Formula; Space group; Case; Method; Remark; Result
CF₄ on a chlorinated rutile TiO₂(110) slab with 2.6 terminal and 2.6 bridging Cl per square nanometre; -; molecularly adsorbed at 0.87 per nm²; RPBE-D3//r2SCAN+rVV10; "not checked against measurements; depends on the slab's thickness"; adsorption energy (negative if bound) -0.15 eV
4H-SiC; P6₃mc, No. 186; C vacancy complexed with Cl substituting for C, 4H polytype, charge +2, spin 1/2, on the quasi-cubic site of C and the quasi-cubic site of C, about C1 symmetry, nucleus: Cl with 3 Si at 2.23 to 2.29 Å, part of the defect, 3.59 Å from the atom with the most spin; DD-PBE0 on HSE06 geometries; the isotropic part lacks core polarization; "isotropic part of the ³⁵Cl hyperfine interaction -6.47 MHz; axial part b of the chlorine-35 hyperfine interaction (where A∥ = a + 2b) -0.40 MHz"
superlattice of alternating (100) layers of anatase TiO₂ and SnO₂; -; 1 and 1 cation planes in turn, stress-free, space group Pmma, the ideal anatase cell's axes, single domain at 0 K and fixed strain; r2SCAN+rVV10 with PBEsol's Born charges and ε∞; this method missed its lab check; "average static permittivity ⟨εs⟩ 50.7; static permittivity ε⊥ perpendicular to the layers 64.8; static relative permittivity along the a axis 64.8; total (electronic + ionic) dielectric constant along b 73.8; total (ionic + electronic) dielectric constant in the c direction 13.6"
gas-phase dissociation GaH2(OtBu)⁻ → GaH(OtBu) + H⁻; -; -; ωB97M-V//ωB97X-D3(BJ); not checked against measurements; ΔE_diss(0 K) 2.79 eV
α-cristobalite SiO2(101) with 4.9 single silanols per nm²; -; "surface O atom (bonded to H and Si, and to Hf of the adsorbate; level with the adsorbate-free surface's top heavy atom) beside the adsorbed product of the step O-Hf(OiPr)3* + H2O → O-Hf(OH)(OiPr)2* + iPrOH (earlier: Hf(OiPr)4 monomer binds at O-H and loses OiPr as iPrOH), coverage 0.61 per nm²"; PBEsol ΔSCF on r2SCAN+rVV10 geometries; "its lab check passed, but had no case like this; the product may have lower forms"; "O 1s XPS peak position on a binding-energy scale zeroed at the adsorbate-free surface's vacuum level and calibrated with one measured line 539.31 eV; O 1s binding energy shift relative to the substrate peak 1.37 eV"
MoO2Cl2 adsorbed on hydroxylated monoclinic ZrO2(-111), with 4.5 bridging OH per nm²; -; coverage 0.75 per nm², intact; RPBE-D3//r2SCAN+rVV10; "not checked against measurements; a bond of the surface opens"; adsorption energy (negative if bound) -1.93 eV
amorphous Al2O3 with 7.2 OH per nm²; -; "reaction [C2H3O2]* + MoO2Cl2 → Cl* + [C2H3O2]MoO2Cl* at a full inhibitor layer of acetic acid (bound by AcOH + OH* → C2H3O2* + H2O; 5.4 per nm²), less one molecule per cell,, 1.11 nm² cell"; rev-vdW-DF2//r2SCAN+rVV10; "not checked against measurements; one patch of a glass that a learned potential made; the reference layer relaxed to a lower form; the slab has a lower form"; "TS energy relative to separated reactants 0.47 eV; activation energy from the adsorbed state 1.36 eV; ΔE, separated reactants → adsorbed products 0.08 eV"
a 4-layer stack of WS2 in AbA BcB CaC AbA stacking; -; sites lettered from the bottom, anions in capitals; HSE06 on r2SCAN+rVV10 geometries; not checked against measurements; calculated band gap 1.67 eV
the reaction SiCl2F2* → SiCl2F* + F* on Si-terminated C54-TiSi2(111); -; -; optB88-vdW//rev-vdW-DF2; "the same calculation in rev-vdW-DF2 missed its lab check; DFT didn't follow the whole path"; "transition-state energy relative to the adsorbed reactant 0.69 eV; apparent activation energy relative to the gas-phase reactant 0.28 eV"
zircon (ZrSiO₄); -; O vacancy, charge -1, spin 1/2, about Cs symmetry, nucleus: O with 1 Si at 1.68 Å and 2 Zr at 2.16 to 2.21 Å, 4.36 Å from the atom with the most spin; r2SCAN on HSE06 geometries; in a test radical the isotropic part was over 25% off the all-electron value; "Fermi contact hyperfine coupling a_iso of ¹⁷O 2.68 MHz; ¹⁷O axial hyperfine parameter b with A∥ = a + 2b 0.23 MHz"
amorphous oxide with a metal composition of In:Ga:Zn = 2:1:3; -; "O atom (bonded to 1 In, 1 Ga and 1 Zn; 2.83 Å from the defect) at interstitial H (charge +1; as a hydroxyl; nearest metals Zn at 2.5 Å, Zn at 2.5 Å, In at 2.7 Å, Zn at 2.7 Å and In at 3.0 Å)"; r²SCAN; "such values missed their lab check; a learned potential made the glass; the sign means little, as η is near 1"; "oxygen-17 quadrupolar coupling C_Q 4.84 MHz; ηQ 0.96"
S at the Cu(111)/TaN(0001) coincidence interface with Ta-terminated WC-type TaN; -; lowest-energy site, one solute atom per 0.66 nm², 4:3 surface unit cell match, twist angle 30°, TaN strain -0.6% and -0.6%; r²SCAN; an idealized interface, with no sites tried inside the TaN; "r_min(S–Cu) measured from the solute 2.16 Å; r_min(S–Ta) measured from the solute 2.35 Å; Bader charge of the S solute -1.03 e; atomic volume of the S solute (Voronoi) 13.4 Å³"
surface-bound CH₃Cl on silicon-terminated NbSi₂(101̄2); -; -; detailed balance with unit sticking on rev-vdW-DF2; this method missed its lab check on binding energies; "log10(kd/s⁻¹) for desorption at 200 °C 11.5; log10(kd/s⁻¹) for desorption at 300 °C 12.1; log10(kd/s⁻¹) for desorption at 400 °C 12.4"
Si; -; interstitial Fe atom complexed with a substitutional Zn atom, charge -1, spin 3/2, about C3v symmetry, nucleus: Si with 3 Si at 2.34 to 2.37 Å, 1 Zn at 2.42 Å and 1 Fe at 2.65 Å, 2.65 Å from the atom with the most spin, mean of 3 alike; r2SCAN on HSE06 geometries; the isotropic part lacks core polarization; "isotropic hyperfine interaction with the ²⁹Si nucleus -15.4 MHz; A_dip(²⁹Si) (A∥ = A_iso + 2A_dip) -2.15 MHz"
amorphous Si₂N₂O surface terminated with 1.7 NH₂, 3.4 OH and 3.4 NH groups per nm²; -; reaction N-H* + SiMe3(NMe2) → N-SiMe3* + HNMe2 (SiMe3(NMe2) = (dimethylamino)trimethylsilane), surface cell area 1.18 nm²; optB88-vdW//r2SCAN+rVV10; "not checked against measurements; its edge-sharing tetrahedra may be unusually reactive; one patch of a glass that a learned potential made; the slab has a lower form"; "ΔE, separated reactants → adsorbed products -0.94 eV; reaction energy between isolated reactants and isolated products -0.51 eV; by-product desorption energy 0.42 eV"
bimolecular gas-phase O-transfer step from Co(CO)₃ + N₂O to CoO(CO)₃ + N₂; -; -; transition-state theory with Eckart tunneling on PBE0-D3(BJ)//ωB97X-D3(BJ); "the same calculation in ωB97M-V missed its lab check on rates; spin-contaminated; needs a change of spin, so may be far slower"; "log_10(k∞/cm³ molecule⁻¹ s⁻¹) at 100 °C on the doublet surface -26.1; log_10(k∞/cm³ molecule⁻¹ s⁻¹) at 200 °C on the doublet surface -23.2; log_10(k∞/cm³ molecule⁻¹ s⁻¹) at 300 °C on the doublet surface -21.3; log_10(k∞/cm³ molecule⁻¹ s⁻¹) at 400 °C on the doublet surface -20.0"
bare W(110); -; "pentakis(dimethylamido)tantalum adsorbed on a full inhibitor layer of acetylacetone (enol) (bound by Hacac → C5H7O2* + ½ H2; 2.7 per nm²), less one molecule per cell,, 1.48 nm² cell"; transition-state theory on optB88-vdW//r2SCAN+rVV10; "not checked against measurements; with estimated vibrations"; "molecular desorption activation energy from the local Arrhenius slope at 250 °C 1.08 eV; log10 k_des (k_des in s⁻¹) for desorption of the intact molecule at 150 °C 6.7; log10 k_des (k_des in s⁻¹) for desorption of the intact molecule at 250 °C 9.2; log10 k_des (k_des in s⁻¹) for desorption of the intact molecule at 350 °C 10.9"
free pair of neutral phosphorus and technetium atoms; -; pair energy minus the sum of the isolated-atom energies, lowest state found; scalar-relativistic CCSD(T); not checked against measurements; "potential energy of interaction with the atoms 0.2 Å apart 11601.9 eV; potential energy of interaction with the atoms 0.25 Å apart 7103.7 eV; potential energy of interaction with the atoms 0.3 Å apart 4662.1 eV; potential energy of interaction with the atoms 0.35 Å apart 3246.6 eV; potential energy of interaction with the atoms 0.4 Å apart 2319.1 eV; potential energy of interaction with the atoms 0.45 Å apart 1654.3 eV"
aqueous [Al(CH3O3S)(H2O)5]²⁺; -; "octahedral, singlet, ligand bound by 1 sulfuryl O; ligand, in any protonation state: methanesulfonate"; ωB97M-V/SMD//B3LYP-D4 with no outer waters; -; "IAO charge on Al 1.53 e; intrinsic atomic orbital charge on the methanesulfonate ligand -0.62 e; mean q_IAO per H₂O ligand 0.22 e; highest IAO charge on any H atom 0.461 e"
bare Ru(0001) slab; -; "reaction MoO2Cl2 → MoO2Cl* + Cl* at a full inhibitor layer of butylphosphonic acid (bound by BuPO3H2 → PC4H10O3* + ½ H2; 5.7 per nm²), 1.57 nm² supercell, gas pressure 10 Pa"; transition-state theory on optB88-vdW//r2SCAN+rVV10; "not checked against measurements; an inhibitor lifts off the surface, over an unknown barrier; includes a rearrangement of the surface; the adsorbed precursor is ionized, so this holds only at about one per cell; the inhibitors move aside, over an unknown barrier; the product can fall back, so it assumes a further step that takes 1 s; the reference layer relaxed to a lower form; the top may be a constrained point on the way into the layer; with estimated vibrations"; "log10 of net reaction events per site per second at 250 °C, disregarding competing reactions -10.7; log10 of net reaction events per site per second at 400 °C, disregarding competing reactions -11.3; log10 of net reaction events per site per second at 550 °C, disregarding competing reactions -11.7"
wurtzite AlN with 12.5% Mg and 12.5% Sn on the cation sublattice; -; σ = 0, monodomain, single SQS configuration, Al₃₆Mg₆Sn₆N₄₈; GGA-PBEsol; not checked against measurements; "piezoelectric stress coefficient e33 1.66 C/m²; piezoelectric stress coefficient e31 -0.67 C/m²; piezoelectric stress coefficient e15 -0.38 C/m²; clamped-film piezoelectric coefficient e31,f -1.24 C/m²"
Si-Si bond cleavage in SiH₂(OH)-Si(SiH₃)₃ (a cluster model of silicon) by HF in aqueous solution; -; 3 additional explicit water molecules, 1 M etchant, associative mechanism; B3LYP-D4/C-PCM; this method missed its lab check; Gibbs free energy rise ΔG (25 °C, between the two barrier-defining points of ωB97M-V) 66.5 kJ mol⁻¹
gas-phase ion-pair formation e⁻ + HfCpBr3 → HfCpBr2⁺ + Br⁻ + e⁻; -; -; PBE0-D3(BJ)//ωB97X-D3(BJ); not checked against measurements; thermodynamic threshold (T = 0 K) 7.73 eV
Sc at the Σ = 9 (221)[11̄0] symmetric tilt grain boundary in fcc Cu; -; on Cu sites, solute coverage 1.3 atoms/nm²; PBEsol + Landauer transport; "the same calculation in r2SCAN missed its lab check on pure metals' clean boundaries; may not be converged"; "segregation-induced change in GB specific resistance 0.067 fΩ m²; Sharvin-corrected specific resistance 0.314 fΩ m²; average reflection probability R 26.4 %; G/A (Landauer) 0.8396 ×10¹⁵ S/m²"
H atom loss from gaseous NH₂OH to form HONH; -; parent molecule: hydroxylamine; r2SCAN-D4//ωB97X-D3(BJ); not checked against measurements; bond cleavage energy at 0 K 3.35 eV
tetragonal P4mm PbTiO₃(001) slab between two TiN(001) contacts held at the same potential; -; 16 cation planes thick, ending in TiO2 below and PbO above, rock-salt TiN strained to fit the film, abrupt single-domain model, polarized toward the top interface; r2SCAN+rVV10; "not checked against measurements; the electrode is strained by up to 8.1%; sensitive to the k-mesh; carriers spilled into the film in r2SCAN+rVV10, so barriers and fields reflect a pinned band edge, not the interface"; out-of-plane E-field in the film (negative if depolarizing) -0.5 MV/cm
gaseous WO(BCl2O)Cl3; -; -; ωB97X-D3(BJ); -; magnitude of the dipole moment 0.94 D
gaseous Ni(acac)2; -; name: bis(acetylacetonato)nickel; B2GP-PLYP-D3(BJ)//ωB97X-D3(BJ); a ground state's spin is unsure; S–T gap E_triplet − E_singlet (without ZPVE) -0.16 eV
gas-phase DEA reaction e⁻ + WI → W + I⁻; -; -; ωB97M-V//ωB97X-D3(BJ); "not checked against measurements; a ground state's spin is unsure"; thermodynamic threshold (T = 0 K) -0.06 eV
gas-phase abstraction reaction of H atoms with GeCl₂ to give GeCl and HCl; -; -; PBE0-D3(BJ)//ωB97X-D3(BJ); -; enthalpy change of the reaction at 298 K -17.2 kJ mol⁻¹
gas-phase dissociation ZnH(OtBu)⁻ → Zn(OtBu)⁻ + H; -; -; ωB97M-V//ωB97X-D3(BJ); "not checked against measurements; the ion is at best metastable"; ΔE_diss(0 K) 1.66 eV
near-interfacial V_O defect with one N atom added, a-SiO₂ on a-InGaZnO₄, model #2; -; 2.3 Å deep in a-InGaZnO₄, measured from interface 1; HISS; "one site in one model; includes a wider rearrangement of the stack; the same calculation in HSE06 missed its lab check"; thermodynamic charge-state transition energy (+2/+1) measured from the valence band top of amorphous InGaZnO₄ 1.97 eV